Simulation summary

initially clean Al(110) after adsorption of 26.7 O atoms per nm², surface unit cell of 0.90 nm² | RPBE//r2SCAN+rVV10 (remark: a rebuilt layer, which a real surface needn't reach; r2SCAN+rVV10 missed its lab check on level shifts) | work function: 4.43 eV | change in work function from the unmodified surface: 0.40 eV
pseudomorphic Pt on Al(100), 2 monolayers | r2SCAN+rVV10 | work function: 5.86 eV | shortest distance from the first layer to substrate Al: 2.55 Å | magnitude of the top layer's Hirshfeld spin moment per atom: 0.00 μB | top layer's d-band centre relative to the Fermi level: -1.79 eV
adsorbed C6H6 on the (0001) surface of ruthenium, 1.59 nm² surface supercell | rev-vdW-DF2 | work function (0.6 per nm²): 4.62 eV | mean Bader charge per adsorbate (0.6 per nm²): -0.31 e | work function (1.3 per nm²): 4.13 eV | mean Bader charge per adsorbate (1.3 per nm²): -0.40 e | work function (1.9 per nm²): 3.77 eV | mean Bader charge per adsorbate (1.9 per nm²): -0.46 e
RhSi [Pnma], free-standing 0.62 nm diameter [001] nanowire, 14 atoms per repeat, as Rh7Si7 | RPBE on rescaled r2SCAN geometries (remark: this method missed its lab check on elements' work functions) | work function: 4.31 eV
orthorhombic titanium disilicide [Cmcm], freestanding (110) thin film (t = 0.46 nm), 8-atomic-layer slab with two Si-terminated surfaces, each cleaved 0.40 Å above the underlying Si layer | r2SCAN meta-GGA (remark: this method missed its lab check on elements' work functions) | work function: 4.95 eV
MoSi2 [I4/mmm], free-standing 1.17 nm thick (001) film, 9 atomic layers, both faces Si-terminated and cut 1.29 Å above the next Mo layer, with 9.7 Cl atoms/nm² adsorbed in an ordered layer on the top face | RPBE on rescaled r2SCAN geometries (remark: this method missed its lab check on elements' work functions) | work function (mean of the top and bottom faces): 4.80 eV
an adlayer of atomic O on Si-terminated NbSi2(10-12), 1.53 nm² cell | rev-vdW-DF2 (remark: the surface itself rearranges; at best metastable in rev-vdW-DF2; may be far too high, as forms that rebuild the surface were set aside) | work function (21.5 per nm²): 5.77 eV | mean Bader charge per adsorbate (21.5 per nm²): -1.52 e
an adlayer of SiH on Mo(111), 1.2 nm² cell | rev-vdW-DF2 | work function (0.8 per nm²): 4.39 eV | mean Bader charge per adsorbate (0.8 per nm²): -0.57 e | work function (5.8 per nm²): 5.06 eV | mean Bader charge per adsorbate (5.8 per nm²): -0.48 e | work function (9.2 per nm²): 4.68 eV | mean Bader charge per adsorbate (9.2 per nm²): -0.28 e
cubic copper [Fm-3m], freestanding (100) thin film (t = 0.89 nm), 5 monolayers | PBEsol on rescaled r2SCAN geometries (remark: this method missed its lab check on elements' work functions) | work function: 4.59 eV
adlayer of tmeda on Al/Ni-terminated NiAl(110), 1.64 nm² cell, tmeda: tetramethylethylenediamine | rev-vdW-DF2 | work function (0.6 per nm²): 3.60 eV | mean Bader charge per adsorbate (0.6 per nm²): -0.18 e | work function (1.2 per nm²): 2.87 eV | mean Bader charge per adsorbate (1.2 per nm²): -0.21 e | work function (1.8 per nm²): 2.89 eV | mean Bader charge per adsorbate (1.8 per nm²): -0.17 e
W(110) (clean surface), full inhibitor layer of benzotriazole (bound by benzotriazole → C6H5N3*), in-plane cell area 1.48 nm², areal density of 2.0 molecules/nm² | r2SCAN+rVV10 (remark: sensitive to the site) | work function: 3.67 eV
cubic ruthenium aluminide [Pm-3m], free-standing wire, 1.17 nm across and running along [100],, 24-atom Al12Ru12 repeat unit | r2SCAN meta-GGA (remark: this method missed its lab check on elements' work functions; magnetic here, unlike the bulk, perhaps spuriously) | work function: 4.42 eV
CH3C adsorbed on Al/Co-terminated CoAl(110), 0.91 nm² surface supercell | rev-vdW-DF2 | work function (4.4 per nm²): 3.62 eV | mean Bader charge per adsorbate (4.4 per nm²): -0.73 e
cubic rhodium metal [Fm-3m], freestanding (110) thin film (t = 1.21 nm), 9 monolayers | r2SCAN meta-GGA (remark: this method missed its lab check on elements' work functions; magnetic here, unlike the bulk, perhaps spuriously) | work function: 4.48 eV
pseudomorphic W on Ag(110), 1 monolayer | r2SCAN+rVV10 | work function: 4.67 eV | shortest distance from the first layer to substrate Ag: 2.75 Å | Bader charge per atom of the first layer: 0.39 e | magnitude of the top layer's Hirshfeld spin moment per atom: 1.35 μB | top layer's d-band centre relative to the Fermi level: -0.16 eV
tetragonal tantalum arsenide [I41md], free-standing wire, 0.43 nm across and running along [110],, 4-atom Ta2As2 repeat unit | r2SCAN meta-GGA (remark: this method missed its lab check on elements' work functions; magnetic here, unlike the bulk, perhaps spuriously) | work function: 4.52 eV